In₄AlBP₂Bi₄ (space group C222), m/n superlattice, m = 1, n = 1 by r²SCAN => density of states within about 0.4 eV of the Fermi level 0.089 states/eV per atom
ZrNiAuSi2 (space group I-4m2) by GGA-PBEsol => density of states within about 0.4 eV of the Fermi level 0.386 states/eV per atom
Ni₄ZrMg (space group F4̄3m) by r²SCAN => volume 13.1 Å³/atom
Sc₂GeS (space group R3̄m) by r²SCAN => density of states within about 0.4 eV of the Fermi level 0.306 states/eV per atom